formula	space group	method	volume [Å³/atom]
Mn5Mo	C2/m, monoclinic	DFT-PBEsol	11.4
SrPdSb	P6_3/mmc, hexagonal	PET-OMAD-S (machine-learned potential)	26.6
CsCaScF6	P-6, hexagonal	DFT-HSE06	14.0
CdBeSSe	Pmn2_1, orthorhombic	SevenNet-0 (machine-learned potential)	21.4